DFT results

## hexagonal SnSSe (P63mc, hexagonal)
LDA results
volume: 23 A^3/atom

## monoclinic Zn2P2O7 (zinc pyrophosphate) (P21/c, monoclinic)
PBEsol results
Voigt–Reuss–Hill shear modulus: 48.03 GPa
VRH-averaged elastic modulus E: 126.8 GPa
largest normal-mode wavenumber at the simulation cell's Brillouin-zone center: 1201 1/cm
ν_VRH: 0.320
polycrystalline longitudinal sound velocity: 6.583 km s⁻¹
polycrystalline transverse sound velocity: 3.386 km s⁻¹

## tetragonal Fe7Pt intermetallic (I4/mmm, tetragonal)
vdW-DF2 results
density of states within about 0.2 eV of the Fermi energy: 0.692 states/eV per atom
spin polarisation near the Fermi level: -35.61 %
largest atomic spin magnetic moment: 2.685 μB

## monoclinic Cd2SnSe3S (Cm, monoclinic), uniaxially strained by +1.2% along [001]
r2SCAN results
conduction-band effective mass: 0.19 mₑ

## monoclinic Fe2Co7Pt3 intermetallic (Cm, monoclinic)
EAM (force field) results
Voigt–Reuss–Hill shear modulus: 48.77 GPa
VRH-averaged elastic modulus E: 134.5 GPa
ν_VRH: 0.379
polycrystalline longitudinal sound velocity: 4.405 km s⁻¹
polycrystalline transverse sound velocity: 1.943 km s⁻¹
Debye temperature ΘD from the average sound velocity: 286.1 K

## monoclinic BaCaRh4In2 intermetallic (P2/m, monoclinic), +3.6% (001) biaxial strain
PET-OMat-S (machine-learned potential) results
strain-induced change in total energy: 18.10 meV atom⁻¹
average in-plane normal stress (+ tensile, − compressive): 3.207 GPa

## chalcopyrite cadmium tin phosphide, +2% (100) biaxial strain
r2SCAN results
conduction-band effective mass: 0.06 mₑ
experiment: unstrained CdSnP2 (I-42d): electron mass 0.035 m_e (density-of-states)

## tetragonal YMn2Co2 intermetallic (I4/mmm, tetragonal), -0.5% (110) biaxial strain
PBEsol+DMFT results
highest long-lived on-site d-electron moment in the paramagnetic (PM) phase: 3.225 μB
largest equal-time local magnetic moment of any d shell: 3.463 μB

## orthorhombic In3PAs2 (Immm, orthorhombic)
LDA results
formation enthalpy: -0.1 eV per atom

## CuSbF6 (P3m1)
rev-vdW-DF2 results
computed bandgap energy: 0.0 eV

## monoclinic Sb2Ga2SSe5 (Cm, monoclinic), uniaxially strained by +1.5% along [001]
r2SCAN+D3(BJ) results
volume: 24 A^3/atom

## orthorhombic RbMgAgTe2 (rubidium magnesium silver telluride) (Cmme, orthorhombic)
DD-r2SCANH results
computed minimum direct energy gap: 3.539 eV

## orthorhombic CdZn3S3Se (Pmm2, orthorhombic)
r2SCAN results
volume: 22 A^3/atom

## tetragonal Be2HgZn2Te5 (beryllium mercury zinc telluride) (I-4m2, tetragonal)
r2SCAN0 results
computed minimum direct energy gap: 2.951 eV

## cubic TaNbWMo intermetallic (F-43m, cubic)
PBEsol results
formation enthalpy: -0.1 eV per atom

## trigonal CoCu intermetallic (P-3m1, trigonal), under 10 GPa pressure
r2SCAN+rVV10 results
density of states within about 0.2 eV of the Fermi energy: 0.575 states/eV per atom
spin polarisation near the Fermi level: -54.34 %
largest atomic spin magnetic moment: 1.828 μB

## orthorhombic SrPdPt2O6 (strontium palladium platinum oxide) (Cmmm, orthorhombic)
LDA results
volume: 12 A^3/atom

## monoclinic ordered Hf0.25Ti0.75O2 (Cm, monoclinic), +1% (100) biaxial strain
PBEsol results
strain-induced change in total energy: 1.831 meV atom⁻¹
average in-plane normal stress (+ tensile, − compressive): 2.590 GPa

## tetragonal Ca2MgSi2S7 (P-421m, tetragonal)
vdW-DF2 results
median of the energy distribution of optical transitions: 6.507 eV

## tetragonal HfVSb (hafnium vanadium antimonide) (I4/mmm, tetragonal), -0.5% (110) biaxial strain
BEEF-vdW results
density of states within about 0.2 eV of the Fermi energy: 0.573 states/eV per atom
strain-induced change in total energy: 1.051 meV atom⁻¹
average in-plane normal stress (+ tensile, − compressive): -1.677 GPa

## tetragonal Pd6NiAg intermetallic (P4/mmm, tetragonal)
EAM (force field) results
bulk modulus B0: 176 GPa

## PtCu5Al4 (P3m1), -3.6% biaxial strain in the (0001) plane, other dimensions held
PBEsol results
density of states within about 0.2 eV of the Fermi energy: 0.288 states/eV per atom
strain-induced change in total energy: 40.30 meV atom⁻¹
average in-plane normal stress (+ tensile, − compressive): -14.73 GPa

## monoclinic Si4Se5O (C2/m, monoclinic)
PBEsol results
mass per unit volume: 4.586 g/cc
mean NN distance: 2.368 Å
lattice constant a: 16.96 Å
lattice constant b: 3.386 Å
c: 6.762 Å
β angle of the conventional unit cell: 102.6 °

## cubic Hf2Mn6B (hafnium manganese boride) (Fm-3m, cubic)
r2SCAN results
density of states within about 0.2 eV of the Fermi energy: 0.564 states/eV per atom
spin polarisation near the Fermi level: -64.24 %
largest atomic spin magnetic moment: 2.873 μB